* orthorhombic AlZn2NO2 (Cmc2_1, #36): PBEsol energy of formation -1.53 eV per atom
* tetragonal Ba4SbBiO (I4mm, #107), tellurium-for-antimony substitution, substituted fraction x = 1/5: PET-OMat-S (machine-learned potential) substitution energy -0.81 eV
* rhombohedral GeAs2Te4 (R-3m, #166), freestanding sheet, 2L: LDA mean electron mass 0.05 electron masses
* monoclinic ordered CuIn0.5Al0.5SSe (C2, #5), neutral aluminum vacancy, simulation box of 32 atoms: LDA (remark: doubtful) net spin moment of the cell 0.496 μB, largest spin moment on one atom 0.032 μB
* monoclinic ZnNi2Co3Si9 (C2, #5), intermediate pair configuration: PET-OMAD-S (machine-learned potential) (remark: doubtful: the cell, or its vacuum, may be too small for this result) interaction energy of the pair (negative for attraction) 0.297 eV
* cubic AlCo3 (Fm-3m, #225), copper-for-cobalt substitution (next to 4 Al and 4 Co), substituted fraction x = 1/24: r2SCAN+rVV10 substitution energy 0.49 eV
* orthorhombic AgK5O2Cl2 (Cmmm, #65), neutral potassium vacancy (13-fold site), simulation box of 30 atoms: r²SCAN mean outward shift of the defect site's first shell of neighbours 0.105 Å, largest shift of a host atom 0.452 Å
* tetragonal ordered Cs0.5Li0.5I (P4/nmm, #129), (100) facet, film thickness 11.0 Å: GW (G₀W₀@PBEsol) calculated band gap 6.26 eV